Formula; Symmetry; Theory; Calculated bandgap [eV]
tetragonal Ta₅Fe; P4/mmm; hybrid DFT (HSE06); 0.00